DFT results

Q: What does PBEsol (partly with r2SCAN force constants) + T-matrix give for a Rh-for-C substitution (Rh_C) in 4H-SiC (space group #186) (4H polytype, quasicubic carbon site, +1 charge state) (remark: not checked against measurements; the defect's scattering is probably a little low; a weak resonance can come from the cell's size; from a small supercell, whose images affect the defect strongly)?
A: The phonon-scattering resonance frequency f_res is 2.4 THz.

Q: What does HSE06 (partly with r2SCAN force constants) + T-matrix give for a Ni-for-B substitution (Ni_B) in cubic BAs (space group #216) (-1 charge state with 2 unpaired e⁻) (remark: not checked against measurements; leaves out scattering by the defect's spin or reorientation; from a small supercell, whose images affect the defect strongly; rough, as an atom is too loosely held to be harmonic)?
A: The phonon-scattering resonance frequency f_res is 0.44 THz.

Task: estimate the HSE06 (partly with r2SCAN force constants) + T-matrix result for B on Al's site in AlSb (space group F-43m) (neutral) (remark: not checked against measurements).
Answer: phonon-scattering resonance frequency f_res 3.2 THz

Task: estimate the PBEsol (partly with r2SCAN force constants) + T-matrix result for P on In's site in zinc-blende InAs (space group F-43m) (charge +2) (remark: not checked against measurements; the defect's scattering is probably a little low; a weak resonance can come from the cell's size; the host's gap nearly or wholly closes in this functional).
Answer: phonon-scattering resonance frequency f_res 2.3 THz

Task: estimate the PBEsol (partly with r2SCAN force constants) + T-matrix result for As in an interstitial position (Asᵢ) in cubic In₂O₃ (defect charge of +3) (remark: not checked against measurements; the defect's scattering is probably a little low; a weak resonance can come from the cell's size; rough, as an atom is too loosely held to be harmonic).
Answer: phonon-scattering resonance frequency f_res 0.80 THz

Task: estimate the HSE06 (partly with r2SCAN force constants) + T-matrix result for a Sb-for-Al substitution (Sb_Al) in wurtzite AlN (space group #186) (charge state q = 0) (remark: not checked against measurements).
Answer: phonon-scattering resonance frequency f_res 2.6 THz

Task: estimate the HSE06 (partly with r2SCAN force constants) + T-matrix result for La on In's site in zinc-blende InP (space group F-43m) (neutral) (remark: not checked against measurements; from a small supercell, whose images affect the defect strongly).
Answer: phonon-scattering resonance frequency f_res 1.3 THz

Q: What does r2SCAN + T-matrix give for Cr on Si's site in beta-Si3N4 (space group P63/m) (neutral, 2 unpaired electrons) (remark: not checked against measurements; leaves out scattering by the defect's spin or reorientation; this method makes the pure crystal's conductivity far too high)?
A: The phonon-scattering resonance frequency f_res is 5.4 THz.

Q: What does HSE06 (partly with r2SCAN force constants) + T-matrix give for H in an interstitial position (Hᵢ) in zinc blende AlAs (space group #216) (defect charge of +1) (remark: not checked against measurements; the defect's scattering is probably a little low; a weak resonance can come from the cell's size; rough, as an atom is too loosely held to be harmonic)?
A: The phonon-scattering resonance frequency f_res is 1.7 THz.

Task: estimate the PBEsol (partly with r2SCAN force constants) + T-matrix result for a Sn-for-B substitution (Sn_B) in c-BN (defect charge of +1) (remark: not checked against measurements; the defect's scattering is probably a little low; a weak resonance can come from the cell's size; from a small supercell, whose images affect the defect strongly).
Answer: phonon-scattering resonance frequency f_res 5.3 THz

Task: estimate the HSE06 (partly with r2SCAN force constants) + T-matrix result for Pt on Ga's site in zinc-blende GaAs (space group F-43m) (charge -1) (remark: not checked against measurements; the defect's scattering is probably a little low; a weak resonance can come from the cell's size; rough, as its electronic state depends on the k-points; the force constants are rough).
Answer: phonon-scattering resonance frequency f_res 1.2 THz

Q: What does HSE06 (partly with r2SCAN force constants) + T-matrix give for a Zr-for-Al substitution (Zr_Al) in B3 AlP (defect charge of +1) (remark: not checked against measurements; the defect's scattering is probably a little low; a weak resonance can come from the cell's size; from a small supercell, whose images affect the defect strongly)?
A: The phonon-scattering resonance frequency f_res is 2.5 THz.